Simulation summary

V2S3Se in #6 | rVV10 | N(E) within ~0.2 eV of EF: 0.486 states/eV per atom | DOS spin polarization near EF: -63.04 % | highest spin moment of any atom: 0.810 μB
γ-TiAl in P4/mmm, -1% uniaxial strain along [001] | DFT (r2SCAN) | N(E) within ~0.2 eV of EF: 0.803 states/eV per atom | Fermi-surface average of vF: 4.058 10⁵ m/s | energy relative to the unstrained structure: 0.590 meV/atom | longitudinal stress in uniaxial tension (+) or compression (−): -1.343 GPa
Hf2Cu3Ga in #166 | r2SCAN+D3(BJ)-ATM | N(E) within ~0.2 eV of EF: 0.713 states/eV per atom | DOS spin polarization near EF: 32.07 % | highest spin moment of any atom: 0.656 μB
Ti2HfSb in P4/mmm | rSCAN | N(E) within ~0.2 eV of EF: 1.026 states/eV per atom | Fermi-surface average of vF: 2.578 10⁵ m/s
NbAu2Ag in #123 | DFT (PBEsol) | N(E) within ~0.2 eV of EF: 0.617 states/eV per atom | Fermi-surface average of vF: 5.453 10⁵ m/s | G_VRH: 48.88 GPa | aggregate Young's modulus Y (VRH): 133.4 GPa | elastic modulus C11: 218.0 GPa | elastic modulus C12: 122.0 GPa
Hf4CN3 in #123 | HISS | N(E) within ~0.2 eV of EF: 0.217 states/eV per atom
BaSi2 in P6/mmm | MS-B86bl | N(E) within ~0.2 eV of EF: 0.556 states/eV per atom | Fermi-surface average of vF: 5.837 10⁵ m/s
Sc2CuAl3 in #8 | rVV10 | N(E) within ~0.2 eV of EF: 0.682 states/eV per atom
FePb3SeTe3 in #160 | AM05 (remark: not the ground state) | N(E) within ~0.2 eV of EF: 0.709 states/eV per atom | DOS spin polarization near EF: -95.61 % | highest spin moment of any atom: 3.260 μB
CoPtSi4 in P4/mmm | HISS+SOC | N(E) within ~0.2 eV of EF: 0.195 states/eV per atom
V4Al3 in #139 | DFT-LDA | N(E) within ~0.2 eV of EF: 0.628 states/eV per atom
CsCl-type cobalt monosilicide | WC | N(E) within ~0.2 eV of EF: 0.893 states/eV per atom | Fermi-surface average of vF: 2.557 10⁵ m/s | DOS spin polarization near EF: -56.86 % | highest spin moment of any atom: 0.521 μB
Hf2TaCN in #160 | SCAN+rVV10 | N(E) within ~0.2 eV of EF: 0.201 states/eV per atom
Mg3Ga in #221 | MS1 | N(E) within ~0.2 eV of EF: 0.381 states/eV per atom | Fermi-surface average of vF: 10.78 10⁵ m/s | free-carrier plasma energy averaged over all directions: 8.130 eV | ρ0λ averaged over transport directions: 8.733 10⁻¹⁶ Ω m²
PtNi2Ga3 in #123 | hybrid DFT (HSE06) | N(E) within ~0.2 eV of EF: 0.307 states/eV per atom
SrTa2Pt2 in I4/mmm | DFT-LDA | N(E) within ~0.2 eV of EF: 0.767 states/eV per atom
CaZn2Cu4 in I4/mmm | r2SCAN-L | N(E) within ~0.2 eV of EF: 0.349 states/eV per atom
LaRuCoAs2 in I-4m2 | BEEF-vdW | N(E) within ~0.2 eV of EF: 0.580 states/eV per atom
Cu5Sn in #216 | hybrid DFT (HSE06) | N(E) within ~0.2 eV of EF: 0.359 states/eV per atom
AgCuSn in #44 | DFT (PBEsol) | N(E) within ~0.2 eV of EF: 0.305 states/eV per atom | Fermi-surface average of vF: 10.04 10⁵ m/s | G_VRH: 17.11 GPa | aggregate Young's modulus Y (VRH): 48.52 GPa | free-carrier plasma energy averaged over all directions: 7.661 eV | ρ0λ averaged over transport directions: 9.974 10⁻¹⁶ Ω m²
V6PtNi in Pm-3 | SCAN+rVV10 | N(E) within ~0.2 eV of EF: 1.240 states/eV per atom
Zr3HfN4 in #25 | hybrid DFT (HSE06) | N(E) within ~0.2 eV of EF: 0.193 states/eV per atom
In3Au4Zn in #123 | DFT (r2SCAN) | N(E) within ~0.2 eV of EF: 0.381 states/eV per atom
La4CSeS2 in P2/m, on the lattice of Y4CSeS2 | LAK | N(E) within ~0.2 eV of EF: 0.282 states/eV per atom